Sr4Ir3C5 (space group C2/m); r2SCAN; enthalpy of formation -0.2 eV/atom
ScCrBr6 (space group P-31c); Boltzmann equation in r2SCAN+U+rVV10; coherence fraction κ_C/κ_L at room temperature (r2SCAN+U, BTE) 5.57 %; avg. phonon Γ/ω (r2SCAN+U+vdW, 300 K) 1.7 %
N₃Sc₂Zr (space group Immm); r2SCAN+rVV10; enthalpy of formation -2.2 eV/atom
ordered CuCd₀.₅Zn₁.₅GaS₄ (space group P1); r2SCAN; bulk modulus K 78 GPa